r2SCAN gives ScRu3Al2 (P-3m1, #164) a calculated VBM–CBM gap of 0.00 eV.
r2SCAN predicts that SmPd2Ge (Pnma, #62) (remark: 4f moments left out) has a total magnetic moment per atom of 0.00 μ_B/atom.
HSE06 with independent particles gives manganese(IV) oxide (I4/m, #87) an Abbe number νd calculated with HSE06 bands of 11.8, an ion-clamped IPA dielectric constant computed on HSE06 bands of 5.61 and a HSE06 absorption coefficient at 193 nm of 106.40 per μm.
r2SCAN gives Y5Si3C (P6_3/mcm, #193) a calculated VBM–CBM gap of 0.00 eV.
r2SCAN predicts that CuBe2GaS4 (I-42m) has a highest principal lattice thermal conductivity (LTC) at 300 K from an r2SCAN phonon BTE calculation of 21.30 W/(m K) and a r2SCAN isotope effect P = (κ_pure − κ_nat)/κ_nat on the lattice thermal conductivity at 300 K of 2.23 %.
r2SCAN gives the (001) facet of SrCaZn (P4/nmm, #129) a surface energy σ of 0.36 J m⁻².
Boltzmann transport with scattering in proportion to the density of states (r2SCAN's bands fitted to HSE06's, with spin-orbit coupling) predicts that BaCu2GeS4 (P3121) (temperature: 600, bands: hse06, doping: 19) has a Seebeck coefficient at 600 K and an electron concentration of 10¹⁹ cm⁻³ (scattering rate proportional to the DOS) of -206 μV/K and a S (p = 10¹⁹ cm⁻³, T = 600 K, 1/τ ∝ DOS) of 352 μV/K.
r2SCAN predicts that LaTiNbO6 (P3, #143) has a total magnetic moment per atom of 0.00 μ_B/atom.